When NTb in Fm3̄m, no. 225 is calculated with DFT (r2SCAN) (remark: 4f levels left out), the calculated direct band gap is 0.67 eV.